formula & space group & case & functional & remark & result \\
\hline
TiMo6 & Fmmm & (100) surface, 7.8 Å film & DFT-PBEsol & - & E_vac − E_F 4.01 eV \\
Cu2Sn3(0001) surface & R-3c & t_film = 7.9 Å & DFT-r2SCAN & - & E_vac − E_F 3.97 eV \\
Ba3Ti2PbO9 & P-3m1 & point defect V_Ba (q = 0) (site 2 of 2), 30-atom simulation cell & vdW-DF-cx & doubtful: the moment doesn't fit the electron count, so bands are partly filled on this k-mesh & cell spin magnetic moment 1.186 μB; largest atomic spin magnetic moment 0.153 μB \\
CaLaCo4P4 & P4/mmm & (101) surface, 10.6 Å film & SevenNet-0 (machine-learned potential) & - & surface energy σ 0.84 J m⁻² \\
Ta2TiPt2Se10 & P1 & - & r2SCAN+rVV10 & - & electronic DOS in a window of about ±0.4 eV centered on the Fermi energy 0.315 states/eV per atom \\
CrFe5Ni6 & C2/m & - & DFT-HSE06 & doubtful: the cells may be in different spin or electronic states, so their differences needn't come from the stated change & electronic DOS in a window of about ±0.4 eV centered on the Fermi energy 0.404 states/eV per atom; degree of spin polarisation around E_F -38.56 %; largest atomic spin magnetic moment 3.309 μB \\
stannite Cu2CdGeSe4 & I-42m & point defect Ta_Cd, 1 out of 4 & r2SCAN+SOC & - & substitutional energy 1.48 eV \\
CaSn2S3 & I4/mmm & - & DFT-PBEsol & - & bulk modulus B 60 GPa \\
Mg4Cd8Zn4PTe15 & R3m & - & DFT-HSE06 & - & computed largest energy gap near the Fermi level 1.813 eV; computed gap between the highest occupied and lowest unoccupied levels 0.000 eV \\
CaLa2HfO6 & P21/c & (010) surface, 6.0 Å film & DFT-r2SCAN & - & ionization energy 5.30 eV \\
Fe2P2O7 & C2/m & - & optB88-vdW & - & magnetic moment 0.73 μB/atom \\
Sn3CSi12 & Fmm2 & - & DFT-r2SCAN & doubtful: the cell and its end members may not have kept one structure & excess enthalpy over a mechanical mixture of P-4m2 CSi3 and P-4m2 SnSi3 37.61 meV atom⁻¹ \\
FrRbO4(010) surface & C2/m & t_film = 4.3 Å & DFT-PBEsol & - & electronic DOS in a window of about ±0.2 eV centered on the Fermi energy 1.826 states/eV per atom \\
SrCaAuAl(010) surface & Amm2 & t_film = 4.4 Å & DFT-HSE06 & doubtful: it includes the strain energy of another functional's geometry & surface energy σ 0.56 J m⁻² \\
YIr3(100) surface & C2/m & t_film = 12.9 Å & vdW-DF-cx & - & E_vac − E_F 3.95 eV \\
tetragonal BaMoO4 & - & point defect Li_Mo, 1 out of 8 & DFT-r2SCAN & - & cell spin magnetic moment 5 μB; largest atomic spin magnetic moment 1.050 μB \\